Calculated properties

- bare Ru(0001) versus α-cristobalite SiO2(101) with 4.9 Si-H per nm², initial uptake of (1-ethyl-1,4-cyclohexadiene)(ethylbenzene)ruthenium with no inhibitor, p_precursor = 10 Pa: transition-state theory on r2SCAN+rVV10 (no better than guessing on published processes) (remark: this method missed its lab check on sticking probabilities; first steps on ideal surfaces, not a film's selectivity; the limits are for a further step that takes 1 s or no time; this approach missed its lab check on selectivity; uptake on H-terminated cristobalite is rough; uptake on Ru(0001) may be too high) lower bound on log10 of the Ru(0001)-to-H-terminated-cristobalite uptake rate ratio (150 °C) 14.6, lower bound on log10 of the Ru(0001)-to-H-terminated-cristobalite uptake rate ratio (250 °C) 12.7, maximum estimated log10 of the Ru(0001) to H-terminated cristobalite uptake-rate ratio at 150 °C 15.9, maximum estimated log10 of the Ru(0001) to H-terminated cristobalite uptake-rate ratio at 250 °C 13.7